Calculated properties

Calculations on WRb₂I₂Br₄ (I4/mmm) with r2SCAN+U+rVV10 yield a distance to the next valence band of its spin of 0.00 eV.
Calculations on V₄MgO₈ (C2) with r2SCAN+U yield a distance to the next valence band of its spin of 0.31 eV.